Simulation summary

Calculations on H2O adsorbed on a full inhibitor layer of bis(dimethylamino)dimethylsilane (bound by SiMe2(NMe2)2 + H* → SiC4H12N* + C2H7N; 0.7 per nm²) on methylated amorphous SiO2 with 2.8 Si-CH3/nm² and 1.4 OH/nm² (model of SiOCH) (supercell area of 1.45 nm²) with HSE06-D3(BJ)//r2SCAN+rVV10 (remark: r2SCAN+rVV10 missed its lab check on layers' densities and losses; one patch of a glass that a learned potential made; the slab may have a lower form) yield a molecular adsorption energy (negative if bound) of -0.30 eV.

Calculations on w-Al0.67Sc0.33N:La with La at 16.7% of cation sites ((0001) film, -1% epitaxial strain, one Al24Sc16La8N48 SQS supercell) with PBEsol (remark: the same calculation in r2SCAN+rVV10 missed its lab check) yield an optical permittivity perpendicular to c of 6.42 and an optical permittivity along c of 6.57.

Calculations on one H2 molecule in a-SiOₓ (x = 1.5, Si44O66 model) (energetically preferred site in one glass model, centered 3.05 Å from the nearest atom of the unperturbed network, closest approach H–O at 2.89 Å) with r2SCAN+rVV10 (remark: not checked against measurements; the glass is a bond-switching model) yield a solution energy (from the free gas, negative if bound) of -0.14 eV and a zero-point correction to the solution energy of 0.05 eV.

With HSE06-D3(BJ)//r2SCAN+rVV10, we obtain for the etch step Cl2(g) → Cl (held as an anion, near the surface but with no covalent bond to it) + Cl (on a further Si and a further Si), with the surface's Si-Si parted (the first reaction of Cl2 near the Si-Si back bond of (*Si)2SiCl2; once the site has reacted with 1 HCl) on H-terminated Si(100)-(2×1), one H per dimer atom (cell area 1.18 nm²) (remark: not checked against measurements) an adsorption energy before reaction (negative if bound) of -0.31 eV and a reaction energy (from the separated reactants to the product) of -1.36 eV.